* clean GaP(001)-2×4 with mixed dimers, neutral C atom on P's site, 2.36 nm² cell: r²SCAN+rVV10 (remark: includes a rearrangement of the surface) Bader charge of the C atom (in the top atomic layer) -1.17 e
* carbon adatom on free-standing single-layer phosphorene: HSE06 (remark: the same atoms are lower as another defect; such sites, shapes and spins missed their lab check) Bader charge on C (q = 0) -1.98 e, net spin polarization N_↑ − N_↓ in the -1 charge state 1 μB, C–P bond length to the nearest neighbor (q = -1) 1.76 Å, vertical height of C above the outermost atomic layer of the monolayer, charge state -1 0.07 Å, Bader charge on C (q = -1) -1.96 e
* cubic ordered In$_{0.75}$Al$_{0.25}$As (P-43m), C$_{\mathrm{Al}}$, atomically ordered alloy: r²SCAN+rVV10 Q$_{Bader}$(C), q = +1 -0.82 e, Q$_{Bader}$(C), q = 0 -0.70 e
* tetragonal ordered Ge$_{0.25}$Si$_{0.75}$ (P-4m2), C$_{\mathrm{Ge}}$, atomically ordered alloy: r2SCAN (remark: may be far off, from a poor partition) Q$_{Bader}$(C), q = 0 -2.50 e
* yttrium aluminum garnet (Y$_{3}$Al$_{5}$O$_{12}$), C$_{\mathrm{Y}}$: r2SCAN Q$_{Bader}$(C), q = +1 2.36 e, Q$_{Bader}$(C), q = 0 1.64 e, Q$_{Bader}$(C), q = -1 1.13 e, Q$_{Bader}$(C), q = -2 0.52 e, Q$_{Bader}$(C), q = -3 -0.10 e
* +3.0% biaxially strained clean GaN(10-10), neutral C atom on N's site, 1.40 nm² simulation cell: r²SCAN+rVV10 Bader charge of the C atom (in the top atomic layer) -1.25 e, Bader charge of the C atom (in the second atomic layer) -1.57 e, Bader charge of the C atom (in the third atomic layer) -1.45 e, Bader charge of the C atom (in the fourth atomic layer) -1.63 e, Bader charge of the C atom (in the sixth atomic layer) -1.46 e
* bixbyite diindium trioxide, C$_{\mathrm{O}}$: r2SCAN (remark: this charge state isn't settled) Q$_{Bader}$(C), q = -1 -1.28 e
* wurtzite cadmium monosulfide, C$_{\mathrm{S}}$: r²SCAN+rVV10 (remark: this charge state isn't settled) Q$_{Bader}$(C), q = +2 -0.61 e